Calculated properties

- a-In–Ga–Zn–O with cation ratio In:Ga:Zn = 1:3:6, Zn atom (bonded to 4 O; 3.11 Å from the defect) at an O vacancy holding one H (charge -1; as H on metal; the missing O was bonded to 3 In and 1 Zn; nearest metals In at 2.1 Å, Zn at 2.3 Å, In at 2.4 Å, In at 2.4 Å and In at 3.1 Å): r2SCAN meta-GGA (remark: such values missed their lab check; a learned potential made the glass; it may ionize in a larger cell; metals trap two of the electrons, and in HSE06 such forms are almost never as stable as charge +1) C_Q(⁶⁷Zn) 23.0 MHz, quadrupolar asymmetry 0.08
- 4H-SiC [P63mc], Be on Si's site next to Ti on Si's site, on the hexagonal site of Si and the quasi-cubic site of Si, net spin 1 μB at charge -1 and 0 μB at charge -2: DD-r²SCAN (remark: such values missed their lab check) Franck–Condon energy EFC in final charge state -1, from the ground-state geometry of initial charge state -2 0.44 eV, SHR in charge state -1, from the geometry of charge state -2 7.4, effective phonon energy ħΩ in charge state -1, along the -1/-2 configuration coordinate 53 meV, Franck–Condon energy EFC in final charge state -2, from the ground-state geometry of initial charge state -1 0.77 eV, SHR in charge state -2, from the geometry of charge state -1 10, effective phonon energy ħΩ in charge state -2, along the -1/-2 configuration coordinate 74 meV
- wurtzite GaN [P63mc], As on N's site next to P on N's site, charge 0, C1 symmetry, local vibrational mode: the 3rd highest of 3, mainly a stretch of Ga-P, in a phonon gap: RPBE at r²SCAN's lattice (remark: its lab check passed, but had no case like this) wave number within the harmonic approximation 467 cm-1
- OH-terminated amorphous InGaZnO4 (6.9 OH nm⁻²), band of the O-H stretch of weakly hydrogen-bonded OH bonded to Ga (one mode per cell) at the reacting site before the step O-H* + MoO2Cl2 → O-MoO2Cl* + HCl, in-plane cell area of 1.2 nm²: rev-vdW-DF2 (remark: such values missed their lab check in r2SCAN+rVV10; one small patch, and a learned potential made the glass) wave number (harmonic) 3661 cm-1
- N_O accompanied by added H near the interface of an a-SiO2 layer on a-InGaZnO4 (model #2), 3.5 Å into the a-InGaZnO4 from interface 2: r2SCAN meta-GGA (remark: one site in one model; not checked against measurements) reaction energy of passivation with H2 as the atomic reservoir, EF at midgap of amorphous InGaZnO4 (negative if exothermic) -2.08 eV
- the reaction cyclo[CH(CH2CH3)CH2CH2CH2CH2]* → cyclo[C(CH2CH3)CH2CH2CH2CH2]* + H* on Rh(100): rev-vdW-DF2 (remark: this method missed its lab check) barrier height from the adsorbed reactant to the transition state 0.66 eV, apparent activation barrier, referenced to the gas-phase reactant -0.22 eV
- a-In–Ga–Zn–O with cation ratio In:Ga:Zn = 1:4:1, Ga atom (bonded to 4 O; 2.96 Å from the defect) at an O vacancy (charge +2; the missing O was bonded to 2 Ga and 1 Zn; nearest metals Ga at 1.6 Å, Ga at 2.4 Å, Zn at 2.7 Å, Ga at 3.0 Å and Ga at 3.5 Å): r2SCAN meta-GGA (remark: such values missed their lab check; a learned potential made the glass; includes a lasting rearrangement of the glass) ⁷¹Ga C_Q -12.1 MHz, quadrupolar asymmetry 0.56
- gaseous Ir(MeCp)(C2H4)2, name: bis(ethylene)(methylcyclopentadienyl)iridium: G0W0@ωB97X-D3(BJ)//ωB97X-D3(BJ) (remark: not checked against measurements) electron binding energy of occupied level 13, numbered downward from the highest with degenerate levels taken together 13.4 eV, electron binding energy of occupied level 14, numbered downward from the highest with degenerate levels taken together 13.7 eV, electron binding energy of occupied level 15, numbered downward from the highest with degenerate levels taken together 14.1 eV, electron binding energy of occupied level 16, numbered downward from the highest with degenerate levels taken together 14.5 eV, electron binding energy of occupied level 17, numbered downward from the highest with degenerate levels taken together 14.8 eV, electron binding energy of occupied level 18, numbered downward from the highest with degenerate levels taken together 14.8 eV
- first intermediate of In–P bond scission in In(OH)2(H2O)-PH2 (InP cluster model) by HF in water, 1 further explicit water, etchant at 1 mol/L, a path on which the metal first binds the new group; at this point: with the bond whole and no new group other than water on the metal: ωB97M-V/SMD//B3LYP-D4 WBI(In–P_leaving) 0.48, IAO-derived charge of the indium center 1.52 e, IAO partial charge of the leaving phosphorus atom 0.21 e
- amorphous Ga2O3, Ga atom (bonded to 4 O; 3.07 Å from the defect) at an O vacancy holding one H (charge +1; as H on metal; the missing O was bonded to 3 Ga; nearest metals Ga at 2.0 Å, Ga at 2.0 Å, Ga at 2.2 Å, Ga at 3.1 Å and Ga at 3.3 Å): HSE06 on r²SCAN geometries (remark: such values missed their lab check; a learned potential made the glass) ⁷¹Ga C_Q -19.9 MHz
- reaction Ru(Me-amd)2(CO)2* → Ru(Me-amd)(CO)2* + Me-amd* on Ru(0001) precovered with 3.8 NH per nm², 1.59 nm² cell, Me-amd: N,N'-dimethylacetamidinate: RPBE//rev-vdW-DF2 (remark: the barrier may be far too high, as the path may not begin at the reactant's lowest pose; DFT didn't follow the whole path; the reactant is unbound in this method, so this means little) barrier height from the adsorbed reactant to the transition state 0.16 eV
- a-In–Ga–Zn–O with cation ratio In:Ga:Zn = 1:2:1, Ga atom (bonded to 4 O; 2.88 Å from the defect) at an O vacancy holding one H (charge +1; as H on metal; the missing O was bonded to 2 Ga and 1 Zn; nearest metals Ga at 1.7 Å, Zn at 2.2 Å, Ga at 2.9 Å, Ga at 3.0 Å and Zn at 3.3 Å): r2SCAN meta-GGA (remark: not checked against measurements; a learned potential made the glass; includes a lasting rearrangement of the glass; without the cell's charged background, about 0.2 eV higher per unit of positive charge; with the core hole its sign may differ) initial-state contribution to the Ga 1s binding energy shift from the average over Ga atoms in the defect-free film 0.71 eV, Ga 1s BE shift (initial state only, same atom, defective minus pristine) 0.71 eV
- single Au atom adsorbed on the Al(111) surface at a biaxial tensile strain of 3%: r²SCAN+rVV10 minimum adatom–Al distance at the TS of the lowest-barrier hop 2.42 Å, perpendicular height at the transition state for the most favourable hop, referenced to the clean surface's highest atom 1.58 Å, Bader charge in the transition state (TS) of the easiest hop -1.67 e, unsigned Hirshfeld spin moment of the adatom in the transition state for the easiest hop 0.00 Bohr magnetons
- transition structure for the gas-phase insertion reaction between CuI and SiCl2 to give Cu(SiCl2I), elementary reaction 2 of 2 in the spin-singlet route: ωB97X-D3(BJ) abs(ν_imag) 69 cm-1, Hirshfeld group charge Q of the atoms originating from the first reactant 0.18 e
- amorphous GaZnO_x (Ga/Zn = 2/1), O atom (of a hydroxyl; neighbours Ga at 1.89 Å (which has 5 O), Zn at 1.95 Å (4 O); H at 0.968 Å; 0.97 Å from the defect) at interstitial H (charge +1; as a hydroxyl; nearest metals Zn at 2.4 Å, Ga at 2.4 Å, Ga at 2.6 Å, Zn at 2.6 Å and Ga at 2.8 Å), broadening of 1 eV, energy axis shifted so the ZnO peak matches experiment: LAK with a full core hole on r²SCAN geometries (remark: not checked against measurements; a learned potential made the glass; includes a lasting rearrangement of the glass) O K-edge σ_abs at peak 1 of 2 1.44 Mb, O K-edge absorption cross section at the 2nd of 2 peaks 0.56 Mb
- pristine Cu2O (111) facet, Cl atom (in Cl4Si2; bonded to Si, and to Cu of the surface) of reacted Si2Cl6 (split into Cl4Si2 (on Cu and O) and 2 × Cl (on Cu)), surface coverage 0.81 nm⁻²: HSE06 ΔSCF on r²SCAN+rVV10 geometries (remark: its lab check passed, but had no case like this; another termination may be more stable; the surface is metastable, as it has a lower form; other products may be lower) BE(Cl 2p3/2) relative to E_vac of the surface prior to adsorption (single-line experimental calibration) 205.08 eV